Calculated properties

Calculations on Ba4AgAu3As2P2 (Imm2) with DFT-r2SCAN yield a ΔE_mix vs. P-6m2 Ba2Ag2AsP and P-6m2 Ba2Au2AsP of 1.876 meV per atom.